Calculated properties

Q: What does derived from r2SCAN and from the RPA on formation and cohesion (on r2SCAN's orbitals) give for α-CuGaO₂?
A: The RPA correction to the DFT formation energy is -0.061 eV/atom.

Task: estimate the hybrid DFT (HSE06) result for cotunnite-type SrH₂.
Answer: calculated minimum vertical gap between the valence and conduction bands 4.92 eV

Task: estimate the DFT (r2SCAN) result for La₅Sn₃ in P6₃/mcm.
Answer: cell volume per atom 34.8 A^3/atom

Task: estimate the DFT (r2SCAN) result for ilmenite-type ZnGeO₃ in R3̄.
Answer: bulk modulus B0 195 GPa

Task: estimate the hybrid DFT (HSE06) result for SrNiTeO₆ in P312.
Answer: cell volume per atom 13.1 A^3/atom

Q: What does DFT (PBEsol) give for the (112) NdRhIn₂ surface in Cmcm?
A: The E_surf is 1.09 J/m^2.

Task: estimate the r2SCAN+U result for MnP₂O₇ in P6₃/m (remark: the magnetic order is undecided).
Answer: net magnetic moment μ 0.30 μB per atom

Q: What does r2SCAN+rVV10 give for GeI₂Cl₂ in C2/c?
A: The calculated band gap is 2.72 eV.